The reaction Si-H* + TiCl4 → Si-TiCl3* + HCl (ligand exchange on a hydrogen-ended surface) on H:Si0.5Ge0.5(100)-2×1 (two H per dimer, one on each atom) (1.22 nm² surface cell) was studied in rev-vdW-DF2//r2SCAN+rVV10 (remark: not checked against measurements; one random arrangement of the alloy), where its binding energy before reaction (negative if bound) equals -0.34 eV, its E(separated products) − E(separated reactants) equals 1.03 eV, its reaction energy ΔE, separated reactants → adsorbed products (before desorption) equals 0.88 eV and its desorption energy of the gaseous product equals 0.15 eV.
Within rev-vdW-DF2//r2SCAN+rVV10, the reaction O-Zr(C5H5)(NMe2)2* + NH3 → O-Zr(C5H5)(NH2)(NMe2)* + HNMe2 (co-reactant's ligand exchange; following O-H* + ZrCp(NMe2)3 → O-Zr(C5H5)(NMe2)2* + HNMe2; the grafted Zr is bonded to one O of the surface) on α-cristobalite SiO2(101) with 4.9 single silanols per nm² (1.63 nm² cell) (remark: not checked against measurements) is found to have a binding energy before reaction (negative if bound) of -0.68 eV and an overall reaction energy at the best site found, separated reactants to separated products of 0.13 eV.
The reaction SiH2Cl2(g) → SiHCl2* + H* (dissociative adsorption) at the two atoms of one dimer (bare Si and bare Si) on adsorbate-free Si(001)-(2×1) with one C atom immediately below the reaction site (2.36 nm² surface cell) was studied in RPBE//r2SCAN+rVV10 (remark: not checked against measurements), where its binding energy before reaction (negative if bound) equals 0.22 eV and its reaction energy ΔE, separated reactants → product equals -1.74 eV.
Within HSE06-D3(BJ)//r2SCAN+rVV10, the reaction N-AlCl2* + NH3 → N-AlCl(NH2)* + HCl (co-reactant's ligand exchange; following N-H* + AlCl3 → N-AlCl2* + HCl; the grafted Al is bonded to one N and two NH2 of the surface) on β-Si3N4(0001) with 6.0 surface NH2 and 6.0 surface NH species per square nanometre (1.50 nm² surface cell) (remark: not checked against measurements) is found to have a binding energy before reaction (negative if bound) of -0.43 eV, an E(separated products) − E(separated reactants) of 1.28 eV, an overall reaction energy at the best site found, separated reactants to separated products of 0.97 eV, a reaction energy ΔE, separated reactants → adsorbed products (before desorption) of -0.16 eV and a desorption energy of the gaseous product of 1.44 eV.
Within r2SCAN+rVV10, the reaction SiH3Cl(g) → SiH2Cl* + H* (dissociative adsorption) at two neighbouring top atoms (bare Si and bare Si) on otherwise H-covered Si(111) (1.15 nm² cell) (remark: not checked against measurements) is found to have a binding energy before reaction (negative if bound) of -0.27 eV and a reaction energy ΔE, separated reactants → product of -2.53 eV.
Within ωB97M-V//r2SCAN+rVV10, the ligand transfer O* + NbCl5 → O-NbCl4* + Cl*, which hands Cl to a top Al atom (originally bonded to 3 O) on bare α-Al2O3(0001) (1.37 nm² cell) (remark: not checked against measurements) is found to have an initial-state adsorption energy E_ads (negative values indicate binding) of -3.13 eV, a ΔE_rxn (separated reactants → product) of -3.69 eV and a best-site reaction energy, ΔEr, with the separated reactants as the zero of energy of -4.18 eV.
The ligand transfer F* + SiHCl(CH3)2 → Cl* + SiHF(CH3)2, which hands Cl to a top In atom (originally bonded to 6 F) on InF3 (01-12) surface (1.17 nm² surface cell) was studied in RPBE//r2SCAN+rVV10 (remark: not checked against measurements), where its initial-state adsorption energy E_ads (negative values indicate binding) equals 0.28 eV, its energy of reaction between the separated reactants and the separated products equals -0.55 eV, its reaction energy before product desorption, relative to the separated reactants equals -0.33 eV and its product desorption energy equals -0.22 eV.
Within HSE06-D3(BJ)//r2SCAN+rVV10, the reaction O-Hf(MeCp)2(OMe)* + H2O → O-Hf(MeCp)2(OH)* + MeOH (co-reactant's ligand exchange; following O-H* + Hf(MeCp)2Me(OMe) → O-Hf(MeCp)2(OMe)* + CH4; the grafted Hf is bonded to one O of the surface) on hydroxylated monoclinic HfO2(-111) with 2.3×10¹⁴ cm⁻² terminal and 2.3×10¹⁴ cm⁻² bridging OH groups (1.31 nm² surface cell) (remark: not checked against measurements) is found to have a binding energy before reaction (negative if bound) of -1.17 eV, an E(separated products) − E(separated reactants) of 0.00 eV, an overall reaction energy at the best site found, separated reactants to separated products of -0.21 eV, a reaction energy ΔE, separated reactants → adsorbed products (before desorption) of -0.57 eV and a desorption energy of the gaseous product of 0.57 eV.